DFT results

* tetragonal Hf1 Ni6 Sn1 in P4/mmm, point defect Bi_{Sn}, 1 in 4: TM (remark: doubtful: the average over energy may be far from the value at the Fermi level itself, and can even change the other way) density of states within about 0.4 eV of the Fermi level 0.499 states/eV per atom
* Ag5In3 in Cmmm, Pt substituting for Ag (site 1 of 3), 1 in 20: r2SCAN+SOC density of states within about 0.4 eV of the Fermi level 0.309 states/eV per atom
* monoclinic Co4 Hf1 Zn8 in C2/m, neutral point defect H_{i}, 26-atom cell: HSE03 (remark: doubtful: the cells may be in different spin or electronic states, so their differences needn't come from the stated change) density of states within about 0.4 eV of the Fermi level 0.271 states/eV per atom, spin polarisation near the Fermi level 12.22 %, net spin moment of the cell 14.84 μB, largest spin moment on one atom 1.861 μB
* orthorhombic Al1 Fe2 Pt3 in Cmmm: DFT (r2SCAN) density of states within about 0.4 eV of the Fermi level 0.520 states/eV per atom, spin polarisation near the Fermi level -54.73 %, largest spin moment on one atom 3.240 μB